Crystal & Symmetry & Case & Method & Remark & Result \\
\hline
YGe$_3$O$_6$H$_3$ & R3m, no. 160 & on the lattice of ScGe3O6H3 & r2SCAN meta-GGA & - & calculated min. direct gap 2.563 eV \\
AlZnNb$_4$C$_2$ & P$\bar{6}$m2, no. 187 & - & GGA-PBEsol & - & electronic DOS in a window of about ±0.2 eV centered on the Fermi energy 0.448 states/eV per atom \\
Pb$_2$HfSrO$_6$ & F$\bar{4}$3m, no. 216 & - & TASK & doubtful & harmonic average of the effective mass of holes over crystal directions 1.501 m₀ \\
PtMo$_2$S$_6$ & P$\bar{3}$m1, no. 164 & - & MACE-MPA-0 (machine-learned potential) & doubtful: it includes the strain energy of another functional's geometry & heat of formation -0.43 eV atom⁻¹ \\
Al$_4$Pt$_3$CoNb$_4$ & Pm, no. 6 & - & r2SCAN meta-GGA & - & heat of formation -0.63 eV atom⁻¹ \\
PbZr$_4$SiN$_2$ & P2/m, no. 10 & on the lattice of Ti4PbSiN2 & GGA-PBEsol & - & calculated band gap 0.00 eV \\
IrSr$_2$CdO$_5$ & Immm, no. 71 & - & vdW-DF2 & - & cell volume per atom 16.0 Å³/atom \\
In3GaTe2S2 & F222 & - & GGA-PBEsol & without LO-TO splitting & maximum zone-center phonon frequency (no LO-TO splitting) 300 cm-1 \\